Relaxed structures from a DFT study of an ordered monolayer of the phosphonic acid C18H39O3P (R-PO(OH)2 → RPO3H* + H*, R = octadecyl, H* on a surface anion) on bare rutile TiO2(110)

They can include metastable forms, forms that only their symmetry keeps from distorting, and reference structures, such as a clean host or a free molecule. Many lattices were held, and may come from another functional. Learned potentials proposed many of the starting structures, and made any amorphous part.

A slab (36 C, 82 H, 32 O, 2 P and 12 Ti atoms), relaxed in rev-vdW-DF2 with the first 18 atoms held:
164
Lattice="4.7614 3.4867 0 -3.8299 5.23 0 0 0 54" pbc="T T F"
H -3.136 5.734 1
H -0.756 7.477 1
H -0.01 4.998 1.433
H 2.371 6.741 1.433
O -1.346 6.812 1.391
O 1.035 8.555 1.391
O -1.915 2.615 2.001
O 0.466 4.358 2.001
Ti 0 0 3.27
Ti 2.381 1.743 3.27
O 0.441 1.895 3.27
Ti -0.725 3.487 3.27
O 2.821 3.639 3.27
O -1.89 5.078 3.27
Ti 1.656 5.23 3.27
O 0.491 6.821 3.27
O -1.915 2.615 4.538
O 0.466 4.358 4.538
O -3.806 5.21 5.312
O -1.418 6.962 5.315
O 0.04 2.445 6.524
O 2.427 4.195 6.542
Ti 0.488 4.333 6.548
Ti -2.612 6.09 6.548
Ti -1.9 2.603 6.635
O -1.447 4.502 6.559
O 0.916 6.232 6.576
Ti -0.227 7.836 6.561
O 2.378 1.75 7.887
O -3.798 5.223 7.868
O -1.881 2.607 8.541
O 0.496 4.272 8.526
Ti -0.68 3.448 9.847
O 2.868 3.628 9.848
Ti -3.734 5.184 9.819
O 0.512 6.773 9.774
Ti -1.403 6.996 9.819
O 0.483 1.855 9.943
O -1.832 5.066 9.874
Ti 1.6 5.151 9.868
O 0.461 4.352 11.073
O 2.853 6.059 11.125
O 0.966 8.483 11.788
H 3.03 5.511 11.942
O -1.216 7.135 11.987
H -0.511 4.447 12.465
P 3.624 2.859 12.691
H 1.218 2.016 12.937
O 2.901 4.21 13.065
O -0.938 4.209 13.348
O 0.497 2.063 13.649
H 2.171 4.227 13.85
H 0.98 6.45 13.919
C 0.477 7.388 14.209
P 0.015 3.406 14.314
H 1.271 8.109 14.479
O 1.18 4.25 14.803
H -1.232 6.39 15.091
H 2.873 5.832 15.265
C -0.483 7.146 15.388
H 2.785 2.837 15.612
C -1.045 2.928 15.664
H -1.461 3.872 16.063
H 0.087 1.214 16.357
H 0.814 5.767 16.43
C 0.234 6.674 16.66
C -0.316 2.158 16.768
H 0.965 7.443 16.98
H 0.553 2.744 17.118
H -1.556 5.742 17.451
H 2.665 4.734 17.588
C -0.724 6.373 17.82
C -1.244 1.858 17.943
H 2.634 2.081 18.175
H -1.682 2.808 18.31
H 0.396 4.713 18.631
H -0.119 0.19 18.738
C -0.049 5.659 18.997
C -0.546 1.147 19.097
H 0.315 1.755 19.437
H 0.803 6.269 19.359
H -1.852 4.768 19.801
H 2.414 3.774 19.932
C -0.986 5.353 20.168
C 3.287 4.362 20.278
H 2.876 5.322 20.649
H -1.407 6.3 20.56
H 0.095 3.634 20.918
H 0.549 7.895 21.051
C -0.312 4.587 21.311
C 3.969 3.624 21.426
H 0.565 5.161 21.669
H 0.082 0.722 21.772
H -2.12 3.722 22.132
H 2.157 2.781 22.254
C -1.24 4.29 22.492
C 3.042 3.347 22.606
H -1.639 5.243 22.891
H 2.649 4.306 22.998
H -0.176 2.554 23.228
H 0.282 6.85 23.342
C -0.568 3.511 23.626
C -0.113 7.806 23.737
H 0.317 4.073 23.983
H 0.771 8.372 24.091
H 2.379 6.15 24.453
H 1.904 1.73 24.561
C -1.495 3.223 24.809
C 2.791 2.291 24.917
H -1.885 4.18 25.209
H 2.401 3.248 25.317
H -0.439 1.482 25.544
H 0.026 5.784 25.641
C -0.826 2.44 25.941
C -0.365 6.74 26.042
H 0.061 2.998 26.298
H 0.522 7.301 26.397
H 2.12 5.084 26.77
H -2.177 5.893 26.868
C 3.007 5.644 27.124
C -1.29 6.453 27.223
H -2.144 3.115 27.521
H 2.151 2.18 27.624
H 4.065 3.906 27.862
H -0.222 4.717 27.946
C 3.676 4.865 28.258
C -0.613 5.672 28.348
H -0.198 1.938 28.613
H 0.273 6.235 28.702
H 1.868 4.012 29.095
H -2.42 4.819 29.179
C 2.751 4.582 29.443
C -1.536 5.385 29.531
H 2.356 5.539 29.837
H -1.93 6.342 29.926
H 3.838 2.862 30.175
H -0.463 3.658 30.274
C 3.437 3.815 30.574
C -0.859 4.616 30.664
H -0.443 0.902 30.921
H 0.024 5.185 31.015
H 1.65 2.936 31.432
H -2.655 3.745 31.496
C 2.531 3.515 31.769
C -1.789 4.34 31.845
H 2.13 4.464 32.176
H -2.209 5.299 32.205
H -0.175 7.039 32.464
H -0.685 2.661 32.651
C 3.25 2.75 32.881
C -1.115 3.617 33.011
H 4.129 3.335 33.208
H -0.256 4.218 33.368
H 1.496 1.826 33.799
H 1.844 6.23 33.824
C 2.369 2.434 34.088
C -2.056 3.337 34.184
H -2.477 4.293 34.547
H 1.986 3.356 34.557
H -0.901 7.105 34.856
H -0.958 1.641 35.009
C -1.375 2.607 35.34
H -0.542 3.201 35.75
H 2.682 5.89 36.162

A slab (36 C, 82 H, 32 O, 2 P and 12 Ti atoms), relaxed in rev-vdW-DF2 with the first 18 atoms held:
164
Lattice="4.7614 3.4867 0 -3.8299 5.23 0 0 0 54" pbc="T T F"
H -3.136 5.734 1
H -0.756 7.477 1
H -0.01 4.998 1.433
H 2.371 6.741 1.433
O -1.346 6.812 1.391
O 1.035 8.555 1.391
O -1.915 2.615 2.001
O 0.466 4.358 2.001
Ti 0 0 3.27
Ti 2.381 1.743 3.27
O 0.441 1.895 3.27
Ti -0.725 3.487 3.27
O 2.821 3.639 3.27
O -1.89 5.078 3.27
Ti 1.656 5.23 3.27
O 0.491 6.821 3.27
O -1.915 2.615 4.538
O 0.466 4.358 4.538
O -3.798 5.198 5.319
O -1.406 6.943 5.319
O 0.058 2.444 6.507
O 2.427 4.178 6.523
Ti 0.494 4.331 6.548
Ti -2.603 6.082 6.545
O -1.447 4.493 6.589
O 0.927 6.231 6.597
Ti -0.223 7.823 6.555
Ti -1.879 2.582 6.669
O 0.015 0.011 7.876
O 2.37 1.751 7.894
O -1.812 2.519 8.54
O 0.531 4.256 8.531
O 0.539 6.749 9.702
O -1.835 5.033 9.838
Ti -3.766 5.172 9.792
Ti -1.355 6.874 9.817
Ti -0.588 3.428 9.893
O 2.888 3.588 9.947
Ti 1.672 5.113 9.866
O 0.487 1.82 10.007
O -1.972 2.703 11.143
O 0.491 4.36 11.055
H -2.476 3.405 11.634
O 1.032 8.276 11.822
O -1.083 6.83 11.947
P -0.205 7.883 12.658
H -1.105 5.23 12.788
O 2.866 4.009 12.924
H -0.773 1.74 13.051
O 0.002 2.305 13.362
O -1.36 4.526 13.459
H 2.036 4.05 13.581
H 0.889 6.36 14.103
P -0.319 3.594 14.194
C 0.374 7.32 14.262
O 0.997 4.253 14.529
H 1.148 8.063 14.528
H -1.481 6.517 15.077
H 2.621 6.053 15.307
C -0.658 7.184 15.394
H 2.709 2.933 15.607
C -1.25 3.119 15.654
H -1.617 4.05 16.121
H -0.112 1.35 16.203
H 0.509 5.678 16.405
C -0.484 2.278 16.678
C 0.003 6.626 16.66
H 0.408 2.831 17.025
H 0.803 7.318 16.988
H 2.51 4.833 17.498
H -1.824 5.793 17.475
C -0.952 6.377 17.828
C -1.389 1.936 17.863
H 2.465 2.107 18.195
H -1.817 2.876 18.267
H 4.47 3.713 18.612
H 0.138 4.676 18.59
C -0.699 1.182 18.994
C -0.279 5.626 18.979
H 0.174 1.763 19.349
H 0.593 6.207 19.337
H 2.242 3.828 19.809
H -2.082 4.751 19.792
C 3.126 4.39 20.169
C -1.204 5.32 20.156
H 2.731 5.351 20.556
H -1.608 6.267 20.564
H -0.129 3.584 20.87
H 0.353 7.891 20.923
C 3.785 3.619 21.31
C -0.528 4.533 21.279
H 0.354 5.097 21.644
H -0.097 0.698 21.675
H 1.958 2.782 22.114
H -2.337 3.664 22.086
C 2.844 3.337 22.48
C -1.458 4.228 22.453
H 2.455 4.295 22.878
H -1.859 5.178 22.858
H -0.391 2.491 23.179
H 0.069 6.826 23.207
C -0.791 3.442 23.581
C -0.327 7.779 23.61
H 0.088 4.005 23.951
H 0.555 8.337 23.98
H 1.682 1.696 24.408
H 2.153 6.066 24.38
C 2.565 2.252 24.778
C -1.729 3.141 24.75
H 2.171 3.205 25.183
H -2.129 4.093 25.152
H -0.667 1.404 25.482
H -0.207 5.739 25.498
C -1.067 2.356 25.882
C -0.603 6.69 25.904
H -0.188 2.918 26.253
H 0.278 7.248 26.275
H 1.875 4.982 26.678
H -2.422 5.829 26.701
C 2.754 5.545 27.049
C -1.541 6.39 27.071
H 2.353 6.497 27.448
H 1.891 2.112 27.475
H 3.819 3.811 27.782
H -0.482 4.649 27.797
C 3.416 4.761 28.182
C -0.877 5.603 28.199
H -0.469 1.84 28.553
H 0.005 6.163 28.565
H 1.602 3.89 28.981
H -2.694 4.747 29.007
C 2.478 4.458 29.35
C -1.812 5.31 29.371
H 2.073 5.409 29.75
H -2.209 6.265 29.768
H 3.556 2.731 30.075
H -0.753 3.573 30.114
C 3.15 3.679 30.478
C -1.147 4.532 30.506
H 4.027 4.25 30.842
H -0.264 5.094 30.865
H 1.347 2.801 31.3
H 1.81 7.149 31.324
C 2.227 3.372 31.657
C -2.085 4.253 31.68
H -2.505 5.21 32.044
H 1.825 4.319 32.067
H -0.509 6.877 32.355
H -0.979 2.572 32.475
C 2.923 2.591 32.771
C -1.416 3.522 32.843
H 3.806 3.162 33.112
H -0.562 4.123 33.212
H 1.548 6.108 33.64
H 1.144 1.69 33.659
C 2.02 2.285 33.964
C 2.402 6.707 34.008
H 1.643 3.211 34.426
H -2.793 4.167 34.381
H -1.274 6.946 34.742
H 3.518 5.014 34.818
C -1.672 2.484 35.158
H -0.847 3.085 35.576
H 2.386 5.751 35.977

A slab (36 C, 82 H, 32 O, 2 P and 12 Ti atoms), relaxed in rev-vdW-DF2 with the first 18 atoms held:
164
Lattice="4.7614 3.4867 0 -3.8299 5.23 0 0 0 54" pbc="T T F"
H -3.136 5.734 1
H -0.756 7.477 1
H -0.01 4.998 1.433
H 2.371 6.741 1.433
O -1.346 6.812 1.391
O 1.035 8.555 1.391
O -1.915 2.615 2.001
O 0.466 4.358 2.001
Ti 0 0 3.27
Ti 2.381 1.743 3.27
O 0.441 1.895 3.27
Ti -0.725 3.487 3.27
O 2.821 3.639 3.27
O -1.89 5.078 3.27
Ti 1.656 5.23 3.27
O 0.491 6.821 3.27
O -1.915 2.615 4.538
O 0.466 4.358 4.538
O 0.013 0.012 5.319
O -1.443 6.976 5.32
Ti -1.909 2.616 6.52
O -1.47 4.509 6.547
O 0.918 6.257 6.526
O 0.027 2.464 6.581
O 2.416 4.213 6.564
Ti -2.626 6.106 6.57
Ti -0.238 7.853 6.561
Ti 0.471 4.371 6.651
O -3.809 5.202 7.898
O -1.421 6.975 7.878
O 0.45 4.427 8.546
O 2.79 6.133 8.52
O 0.414 1.932 9.722
Ti 2.373 1.794 9.815
Ti -0.797 3.469 9.786
Ti -0.02 0.067 9.875
O 2.825 3.679 9.875
O -1.87 5.119 9.905
Ti 1.675 5.324 9.893
O 0.468 6.85 9.982
O -1.897 2.636 11.038
O 0.496 4.282 11.185
H 1.036 3.663 11.744
O 2.076 1.897 11.808
O 0.106 0.291 11.915
H -0.655 4.768 12.256
H 1.74 6.704 12.585
P -2.444 6.029 12.658
O -1.442 4.836 12.882
H 3.14 4.065 13.062
O 1.145 6.37 13.301
O 2.277 4.09 13.545
C 1.022 1.362 14.314
H 0.257 2.155 14.267
P 1.924 5.447 14.348
H 1.966 1.825 14.653
H 4.388 3.294 14.901
O -1.652 2.584 14.993
H -0.111 4.32 14.968
H -2.514 4.653 15.25
C -3.254 5.468 15.266
C 0.6 5 15.465
H 0.061 5.951 15.64
H 1.548 3.442 16.648
C 0.376 0.708 16.71
H -0.339 1.548 16.727
C 1.08 4.432 16.802
H 1.335 1.087 17.114
H 1.863 5.087 17.229
H -0.134 7.878 17.158
H -0.86 3.651 17.332
H 1.528 7.46 17.607
C 0.795 8.29 17.603
C -0.088 4.307 17.777
H -0.56 5.302 17.894
H 0.794 2.792 19.047
C 4.328 3.491 19.04
H 3.59 4.316 19.026
C 0.308 3.781 19.152
H 0.486 0.425 19.495
H -0.933 7.154 19.457
H -1.645 2.996 19.629
H 1.067 4.452 19.603
C -0.029 7.59 19.925
H 0.719 6.774 19.965
C -0.89 3.664 20.09
H -1.378 4.653 20.182
C 3.46 2.807 21.348
H 2.711 3.621 21.304
H -0.04 2.159 21.39
C -0.541 3.142 21.48
H 4.362 3.247 21.818
H -1.796 6.464 21.763
H 2.264 5.819 21.909
H 0.198 3.82 21.953
C -0.902 6.913 22.238
H -0.149 6.103 22.296
C -1.761 3.009 22.387
H -2.263 3.992 22.471
H 1.811 2.949 23.591
H -0.922 1.509 23.698
C 2.567 2.142 23.651
C -1.431 2.489 23.782
H 3.459 2.595 24.127
H -2.681 5.791 24.064
H 1.379 5.145 24.198
H -0.702 3.171 24.264
C -1.793 6.25 24.544
H -1.035 5.447 24.613
C 2.103 5.833 24.678
H 1.589 6.811 24.752
H 0.896 2.282 25.882
C 1.661 1.484 25.951
H 2.95 4.351 26.004
C 2.429 5.325 26.079
H 2.545 1.95 26.431
H -3.572 5.119 26.363
H 0.483 4.479 26.491
H -1.613 2.531 26.56
C -2.692 5.59 26.846
H -1.925 4.795 26.921
C 1.2 5.175 26.971
H 0.678 6.148 27.043
C 0.753 0.824 28.25
H -0.019 1.615 28.176
H 2.054 3.699 28.301
C 1.529 4.671 28.374
H 1.631 1.299 28.731
H 0.289 7.941 28.667
H -0.413 3.818 28.791
H 2.245 5.369 28.853
C -3.592 4.927 29.146
H -2.822 4.136 29.218
C 0.302 4.517 29.269
H -0.224 5.489 29.342
H 3.85 4.442 30.48
H 1.158 3.041 30.595
C 4.619 3.649 30.551
C 0.636 4.014 30.671
H 0.739 0.635 31.028
H -0.61 7.283 30.978
H -1.31 3.175 31.092
H 1.357 4.71 31.145
H 1.041 6.962 31.526
C 0.274 7.756 31.452
C -0.587 3.863 31.573
H -1.103 4.839 31.657
H 2.958 3.791 32.773
H 0.259 2.364 32.877
C 3.728 3.003 32.855
C -0.25 3.342 32.969
H 4.609 3.485 33.318
H -1.492 6.62 33.326
H 2.556 6.014 33.383
H 0.482 4.02 33.45
C -0.608 7.114 33.763
C -1.47 3.19 33.877
H 0.165 6.341 33.909
H -1.968 4.171 33.984
H 2.932 2.265 34.756
H -0.645 1.644 35.175
C -1.122 2.635 35.257
H -0.416 3.299 35.782
H 2.745 6.014 35.89

A slab (36 C, 84 H, 45 O, 2 P and 18 Ti atoms), relaxed in rev-vdW-DF2 with the first 27 atoms held:
185
Lattice="-8.5913 1.7433 0 1.4492 -6.9734 0 0 0 54" pbc="T T F"
H -6.449 -4.726 1
H -4.068 -2.983 1
H -1.687 -1.239 1
H -3.322 -5.462 1.433
H -0.941 -3.719 1.433
O -4.658 -3.648 1.391
O -2.277 -1.905 1.391
H -7.152 -0.232 1.433
O -8.488 1.582 1.391
O -0.466 -4.358 2.001
O -6.676 -0.872 2.001
O -4.296 0.872 2.001
O -5.202 -5.382 3.27
Ti -1.656 -5.23 3.27
O -2.821 -3.639 3.27
Ti -4.761 -3.487 3.27
Ti 0.725 -3.487 3.27
O -6.701 -3.335 3.27
O -0.441 -1.895 3.27
Ti -2.381 -1.743 3.27
O -4.321 -1.591 3.27
Ti -5.486 0 3.27
Ti 0 0 3.27
O -1.94 0.152 3.27
O -0.466 -4.358 4.538
O -6.676 -0.872 4.538
O -4.296 0.872 4.538
O -7.125 -5.224 5.314
O -4.752 -3.485 5.314
O -2.37 -1.737 5.311
O -2.397 -4.201 6.531
Ti -3.565 -2.626 6.543
O -0.019 -2.465 6.527
Ti -1.176 -0.853 6.516
O -6.227 1.022 6.541
O -0.888 -6.253 6.564
Ti -5.923 -4.358 6.579
Ti -0.458 -4.342 6.592
O -7.114 -2.774 6.567
O -4.727 -1.025 6.567
Ti -6.674 -0.875 6.585
Ti -4.286 0.87 6.626
O -4.743 -3.491 7.868
O -2.35 -1.755 7.874
O -8.558 1.708 7.882
O -2.844 -6.053 8.534
O -0.504 -4.316 8.545
O -6.73 -0.849 8.523
Ti -7.132 -5.203 9.8
Ti -1.627 -5.151 9.805
Ti -4.772 -3.405 9.839
O -6.731 -3.328 9.792
Ti -2.376 -1.697 9.761
O -4.332 -1.558 9.763
Ti -5.6 -0.026 9.796
O -1.918 0.194 9.835
O -5.152 -5.342 9.863
O -2.844 -3.613 9.951
Ti 0.716 -3.477 10.034
O -0.47 -1.864 9.97
O -0.507 -4.366 11.124
O -6.65 -0.861 11.065
O -4.257 0.78 11.196
H -3.719 0.045 11.595
O -2.635 -1.456 11.81
O -6.878 -5.092 11.907
O -4.974 -3.4 11.854
H -3.873 -5.817 12.323
H -1.381 -3.968 12.343
P -5.639 -4.52 12.667
H -0.39 -0.831 12.819
O -4.595 -5.64 13.027
O -2.016 -3.634 13.089
P -2.17 -2.076 13.125
O -0.796 -1.453 13.545
H 0.471 -4.886 13.899
H -6.803 -1.967 13.895
H -4.343 -1.974 13.985
H -3.441 0.431 13.981
C -6.173 -4.014 14.307
C -7.182 -2.868 14.413
C -3.359 -1.711 14.409
H -6.583 -4.934 14.764
H -5.25 -3.781 14.866
C -3.344 -0.242 14.853
H -3.164 -2.381 15.264
H -5.448 -0.172 15.332
H -2.372 -0.008 15.324
H -3.148 -4.808 15.509
H -8.016 -0.496 15.536
H -0.787 -3.351 15.601
C -4.484 0.037 15.832
C -7.462 -2.549 15.888
C 0.179 -3.115 16.083
C -3.048 -5.505 16.363
H 0.716 -5.195 16.384
H -6.503 -2.334 16.4
H -4.409 -0.667 16.685
H -2.074 -5.276 16.84
H -5.146 -5.502 16.897
H -4.33 -3.129 17.131
H -0.546 -0.667 17.121
H -1.952 -1.737 17.194
C -4.172 -5.275 17.373
C -0.062 -2.731 17.542
C -0.983 -1.518 17.683
C -4.206 -3.863 17.952
H -7.685 -0.77 18.034
H -0.499 -3.591 18.089
H -5.515 0.971 18.203
H -3.23 -3.633 18.422
H -6.298 -3.896 18.507
H -0.246 -5.992 18.691
H -5.496 -1.519 18.726
H -3.113 -0.077 18.736
C -5.322 -3.66 18.976
C -1.238 -1.088 19.127
C -2.15 0.134 19.242
C -5.367 -2.247 19.552
H -0.272 -0.872 19.623
H -1.688 -1.933 19.686
H -5.195 -4.389 19.801
H -4.391 -2.008 20.02
H -7.456 -2.3 20.112
H -2.844 -5.401 20.298
H -1.426 -4.342 20.266
H -6.673 0.088 20.304
C -6.482 -2.048 20.577
C -0.972 -6.416 20.685
C -1.882 -5.194 20.808
C -6.542 -0.629 21.139
H -0.009 -6.206 21.192
H -2.876 -0.292 21.234
H -6.347 -2.767 21.409
H -5.571 -0.377 21.608
H -0.043 -2.432 21.689
H -6.418 -5.268 21.872
H -4.029 -3.772 21.881
H -2.613 -2.709 21.855
C -7.664 -0.429 22.156
C -2.154 -4.786 22.256
C -3.067 -3.567 22.39
C -7.732 0.993 22.71
H -2.607 -5.641 22.796
H -1.192 -4.579 22.764
H -7.528 -1.142 22.994
H -6.761 1.252 23.177
H -1.233 -0.808 23.264
H 0.98 -5.39 23.459
H -5.214 -2.158 23.479
H -3.799 -1.094 23.451
C -0.261 -0.552 23.73
C -3.335 -3.17 23.842
C -4.25 -1.954 23.985
C 1.125 -6.107 24.292
H -2.372 -2.965 24.348
H -3.785 -4.03 24.376
H -0.124 -1.27 24.563
H -6.491 -4.106 24.749
H -0.963 -6.152 24.858
H -4.947 0.525 25.049
H -0.149 -3.769 25.079
H -6.378 -0.516 25.077
C 0.014 -5.912 25.323
C -4.514 -1.559 25.439
C -5.41 -0.329 25.583
C -0.035 -4.5 25.904
H -3.55 -1.369 25.948
H -4.978 -2.412 25.972
H 0.147 -6.64 26.148
H -2.129 -4.52 26.429
H -7.654 -2.525 26.383
H -4.624 -4.789 26.685
H -1.32 -2.132 26.69
H -7.527 1.158 26.686
C -1.162 -4.295 26.916
C -5.669 0.069 27.036
C -6.548 1.313 27.168
C -1.195 -2.88 27.492
H -4.701 0.241 27.543
H -6.143 -0.78 27.564
H -1.053 -5.03 27.735
H -0.257 -2.644 28.02
H -5.282 -5.398 28.222
H -2.026 -2.746 28.202

A slab (36 C, 84 H, 45 O, 2 P and 18 Ti atoms), relaxed in rev-vdW-DF2 with the first 27 atoms held:
185
Lattice="7.142 5.2301 0 -3.8299 5.23 0 0 0 54" pbc="T T F"
H -3.136 5.734 1
H -0.756 7.477 1
H 1.625 9.221 1
H -0.01 4.998 1.433
H 2.371 6.741 1.433
O -1.346 6.812 1.391
H 4.751 8.485 1.433
O 1.035 8.555 1.391
O 3.415 10.299 1.391
O -1.915 2.615 2.001
O 0.466 4.358 2.001
O 2.846 6.102 2.001
Ti 0 0 3.27
Ti 2.381 1.743 3.27
O 0.441 1.895 3.27
Ti -0.725 3.487 3.27
Ti 4.761 3.487 3.27
O 2.821 3.639 3.27
O -1.89 5.078 3.27
Ti 1.656 5.23 3.27
O 5.202 5.382 3.27
O 0.491 6.821 3.27
Ti 4.037 6.973 3.27
O 2.871 8.565 3.27
O -1.915 2.615 4.538
O 0.466 4.358 4.538
O 2.846 6.102 4.538
O 2.382 1.745 5.317
O -3.813 5.239 5.322
O 0.946 8.721 5.309
O -1.47 4.508 6.53
O 0.914 6.255 6.535
Ti -0.252 7.84 6.511
O 3.298 8.005 6.538
O 0.037 2.463 6.57
Ti -1.909 2.621 6.587
O 2.409 4.201 6.571
Ti 0.469 4.359 6.583
O 4.8 5.954 6.558
Ti -2.639 6.093 6.589
Ti 2.851 6.106 6.625
Ti 2.142 9.6 6.551
O -3.811 5.226 7.902
O -1.407 6.935 7.884
O 0.946 8.721 7.854
O -1.931 2.659 8.538
O 0.41 4.396 8.528
O 2.835 6.157 8.527
Ti 4.731 3.561 9.745
O 2.785 3.656 9.737
Ti 1.57 5.192 9.801
O 5.176 5.425 9.793
Ti -1.423 6.972 9.801
Ti 4.052 7.085 9.789
Ti -0.039 0.074 9.884
O 0.474 1.928 9.881
O 0.551 6.881 9.887
O 2.831 8.586 9.948
Ti -0.719 3.521 10.021
O -1.924 5.109 9.97
O 0.49 4.394 11.073
O 5.214 7.826 11.091
O 2.887 6.041 11.189
H 3.422 5.316 11.616
O 4.386 3.766 11.852
O 6.94 5.326 11.873
O -1.179 7.122 11.879
H 1.845 6.567 12.28
H 4.564 8.202 12.339
P -0.001 7.802 12.647
H -1.857 6.199 12.86
O 1.156 6.8 13.002
P -3.508 4.794 13.2
O 4.008 8.51 13.169
H 1.256 3.679 13.561
O -2.264 5.649 13.633
H 4.695 6.101 13.855
H 2.309 4.949 14.191
C 3.191 2.965 14.279
C 1.988 3.906 14.358
H -1.142 1.819 14.573
C 6.339 4.894 14.585
H 1.932 9.188 14.574
C 5.423 6.113 14.684
H -0.903 7.208 14.697
H 4.024 3.339 14.894
H -0.533 4.744 15.168
H 2.934 7.178 15.412
H 3.168 10.067 15.47
C 1.321 3.781 15.73
H 0.909 2.757 15.834
H 0.651 5.822 15.918
C 0.218 4.805 15.978
C 4.698 6.097 16.033
H 4.191 5.122 16.162
C 3.674 7.208 16.235
H 4.18 8.189 16.161
H 2.091 3.875 16.523
H -2.297 5.655 16.816
H 5.452 6.145 16.845
H 1.152 8.136 17.024
C -0.466 4.622 17.332
H -0.92 3.612 17.383
C -1.536 5.673 17.622
H -1.081 6.683 17.578
C 2.961 7.091 17.582
H 2.48 6.096 17.655
C 1.912 8.171 17.83
H 2.384 9.171 17.761
H 0.296 4.648 18.138
H 3.713 7.121 18.397
H -0.218 1.298 18.472
H 3.226 3.836 18.632
H -2.679 4.479 19.022
C -2.22 5.487 18.976
H 1.009 2.321 19.225
C 1.216 8.034 19.183
C 0.549 1.314 19.272
H 0.75 7.031 19.256
C 3.987 3.874 19.438
H 4.45 4.878 19.367
H -1.453 5.504 19.776
H 1.976 8.072 19.989
H 5.175 7.387 20.114
H 1.465 4.741 20.247
C -0.133 1.13 20.627
H 6.555 5.35 20.678
C 3.296 3.726 20.792
C -1.202 2.182 20.916
H 2.841 2.719 20.864
H -0.748 3.192 20.866
H 2.68 5.793 20.983
C 2.226 4.785 21.051
H 0.633 1.156 21.428
H 4.057 3.771 21.596
H 3.416 8.243 21.755
H -0.306 5.621 21.872
H 4.808 6.216 22.321
C 5.257 7.228 22.27
C 1.54 4.624 22.406
H 1.097 3.611 22.476
H -2.515 4.057 22.508
H 0.898 6.683 22.613
C 4.18 8.274 22.557
C 0.458 5.668 22.675
H -1.121 2.03 23.073
H 2.302 4.674 23.209
H 1.643 9.073 23.403
H -2.087 6.461 23.517
C 3.499 8.082 23.911
C -0.222 5.489 24.031
H 3.063 7.064 23.96
H -0.651 4.47 24.095
H 2.941 2.309 24.244
H 6.671 4.902 24.155
C 2.409 9.113 24.203
C -1.316 6.519 24.311
H 4.263 8.121 24.712
H 0.543 5.544 24.831
H 3.69 4.638 25.06
H -0.031 2.052 25.177
H 1.314 7.883 25.605
C 1.734 8.907 25.559
H -2.401 5.312 25.742
C -1.981 6.334 25.675
H 4.874 5.715 25.807
H 1.164 3.148 25.878
C 4.459 4.69 25.856
C 0.749 2.124 25.961
H 2.499 8.955 26.359
H -1.209 6.396 26.468
H 1.891 5.438 26.736
H -1.808 2.894 26.846
C 3.79 4.476 27.215
C 0.099 1.951 27.334
H 3.38 3.449 27.258
H -0.31 0.926 27.415
C 2.683 5.488 27.503
H 3.076 6.518 27.502
C -1.007 2.971 27.602
H -0.614 4.001 27.559
H 4.559 4.529 28.009
H 0.877 2.031 28.116
H 2.21 5.309 28.482
H -1.467 2.827 28.592
